First-principles data

Ni2AgIn2 (space group P-3m1), (0001) surface, 10.4 Å film by HSE06 -> calculated E_gap 0.00 eV
Sr2CoMoO6 (space group I4/m) by PBEsol+DMFT -> largest lasting magnetic moment of any d shell in the paramagnetic regime 2.806 Bohr magnetons, max. instantaneous d moment 2.851 Bohr magnetons
Sc6RhAs2 (space group P-62m), (10-10) surface plane, thickness t = 6.3 Å by PBEsol -> surface formation energy 1.13 J/m2
Ti3SiC (space group Pnma), (001) surface plane, thickness t = 5.9 Å by HISS (remark: doubtful: it includes the strain energy of another functional's geometry) -> surface formation energy 2.64 J/m2
stannite Cu2HgGeS4 (space group I-42m), Pd substituting for Hg, 1 in 4 by r2SCANh (remark: doubtful) -> total magnetic moment per cell 2 Bohr magnetons, maximum local spin moment 0.764 Bohr magnetons
Ta2Si (space group I4/mcm), tantalum-site titanium, sublattice concentration 1/16 by r2SCAN+D3(BJ) -> substitutional energy -0.31 eV
Au5Ag6Ga (space group Immm), (001) surface plane, thickness t = 6.0 Å by r2SCAN -> surface formation energy 1.05 J/m2
Sc4GeS2 (space group P21/m) by r2SCAN -> a-axis lattice constant 3.734 Å, length of lattice vector b 12.18 Å, c-axis lattice parameter 6.263 Å
ScZnCrO4 (space group Imma), neutral Zn-on-Cr antisite, 28-atom cell by PBE0 -> calculated E_gap (HOMO-LUMO) 2.144 eV, total magnetic moment per cell 2 Bohr magnetons, maximum local spin moment 2.607 Bohr magnetons
LaRh2Zn5 (space group Immm), (010) surface plane, thickness t = 11.2 Å by HSE06 (remark: doubtful) -> near-Fermi-level density of states (DOS, window half-width ≈ 0.2 eV) 0.348 states/eV per atom
NbGe (space group P2_13), (001) surface plane, thickness t = 7.6 Å by LDA (remark: doubtful: it includes the strain energy of another functional's geometry) -> surface formation energy 1.97 J/m2
Sr3Ca3Sn10 (space group C2) by r2SCAN -> transverse elastic wave velocity in the polycrystal 1.938 km s⁻¹, Debye temperature from elastic constants 206.1 K
V2MoAl (space group P42/mmc) by PBEsol -> E_form -0.17 eV per atom
La3YBi3Sb (space group Amm2) by PBEsol -> E_form -1.08 eV per atom
MoPt2 (space group Immm), (110) surface plane, thickness t = 13.5 Å by r2SCAN+SOC (remark: doubtful: it includes the strain energy of another functional's geometry) -> surface formation energy 2.09 J/m2
Pt3S2Se2Te2 (space group Cm) by optB88-vdW -> near-Fermi-level density of states (DOS, window half-width ≈ 0.4 eV) 0.278 states/eV per atom
Pd2Cu7Al2Sn (space group Imm2) by r2SCAN (remark: doubtful: it includes the strain energy of another functional's geometry) -> E_form -0.25 eV per atom
ScTaGa (space group P4/nmm) by r2SCAN -> volume 19.3 Å3/atom
Pd2AgCuIn (space group R3m), (11-20) surface plane, thickness t = 8.7 Å by r2SCAN (remark: doubtful: the cells may differ in a second way, such as a distortion that only some of them made, so their differences needn't come from the stated change) -> work function 4.29 eV
wurtz-stannite Ag2CdSiS4, cadmium-site bismuth, sublattice concentration 1/4 by vdW-DF2 -> calculated E_gap (HOMO-LUMO) 0.289 eV
CaAg2Zn2 (space group I4/mmm), neutral zinc vacancy, vs. pure elements, 25 atoms/cell by r2SCAN+D3(BJ)-ATM -> defect formation enthalpy ΔHf 0.88 eV
ordered Zr0.75Ti0.25Se2 (space group R-3m), sheet, number of layers: 1 by HISS -> calculated E_gap 1.13 eV
BaIn2S2Se2 (space group Cccm) by HSE03 -> calculated max. energy gap near EF 2.822 eV, calculated E_gap (HOMO-LUMO) 2.822 eV
CuGeNO (space group Pmc2_1), (110) surface plane, thickness t = 8.4 Å by PBEsol+D3(BJ) -> work function 5.37 eV